First-principles data

formula  symmetry  case  method  calculated energy band gap [eV]
ordered ScSbS0.5Te2.5  -  isolated sheet  HSE  1.36
MgHf2N  R3m  -  MGGAC  0.00
ordered Mn8Sn0.5Ge0.5  C2/m  -  HSE  0.00
MoZrSeTe3  P3m1  +0.75% shear strain between [11-20] and [0001]  r2SCAN+rVV10  0.00
Ni3InSnS2  R-3m  -  HSE  0.00
ScTaPd6  Cmmm  -  GGA-PBEsol  0.00
ordered Hf0.5Ti0.5TaSeTe3  P1  -  r2SCAN+D3(BJ)  0.00
MgVO3  Cmcm  (100) in-plane biaxial strain of +1.6%  HSE  4.00
OsCl2F6  R-3  -  rev-vdW-DF2  0.00
Ta5Pd  C2/m  -  HISS  0.00
Rb2PbTe2  Ibam  (001) in-plane biaxial strain of +1.5%  ωB97X  5.39
Rb2CsNbO4  I-42m  applied [001]–[100] shear of +3%  GW (G0W0 from HSE06)  5.65
AgCO3  R-3c  -  GGA-PBEsol  0.00
AuSnSb  P-43m  -  GGA-PBEsol  0.00
Pd5Bi  Cmme  +1.5% strain applied along the [100] axis  HSE  0.00
Mo2NbW5  Cmmm  on the lattice of Ta2NbW5  HSE  0.00